DFT results

Q: What does r²SCAN+rVV10 give for one Si atom on free-standing graphene with a divacancy whose 4 rim atoms are replaced by N (where it lands)?
A: The maximum guest harmonic frequency in the rigid-sheet approximation is 482 cm⁻¹, the 2nd highest harmonic wavenumber of the guest with the sheet frozen is 421 cm⁻¹ and the harmonic frequency of the adsorbate's 3rd highest mode (substrate held fixed) is 300 cm⁻¹.